Calculated properties

With RPBE//r2SCAN+rVV10, we obtain for the ligand transfer F* + Ga(CH3)3 → CH3* + GaF(CH3)2, which hands CH3 to a top Si atom (originally bonded to 3 O and 1 F) on amorphous-phase SiO2, θ(F) = 4.1 nm⁻² (A = 1.45 nm² per surface cell) (remark: r2SCAN+rVV10 missed its lab check on barriers; one patch of a glass that a learned potential made; the surface is metastable, as it has a lower form) an activation energy from the adsorbed state of 1.35 eV, an apparent activation barrier relative to the separated reactants of 1.66 eV, a transition-state energy relative to the adsorbed products of 1.51 eV and an overall barrier including desorption (largest rise from any state to a later one) of 1.66 eV.